According to PBEsol on HSE06 geometries, the Ti–Ge complex (Ti_Al–Ge_Al) in AlN (aluminum nitride) (charge -1, spin 1/2, about Cs symmetry, nucleus: Al with 4 N at 1.80 to 1.91 Å, 3.05 Å from the atom with the most spin, mean of 2 alike) has a ²⁷Al CQ of -6.25 MHz and a spin-up minus spin-down electron count in the atom's Voronoi cell of 0.004 electrons.

According to DD-PBE0 on HSE06 geometries, Zn on Al's site next to a vacancy of O in α-Al2O3 [R-3c] (charge +2, spin 1/2, about C1 symmetry, nucleus: Al with 6 O at 1.84 to 2.00 Å, 1.87 Å from the atom with the most spin) has a ²⁷Al CQ of 2.34 MHz and a spin-up minus spin-down electron count in the atom's Voronoi cell of -0.004 electrons.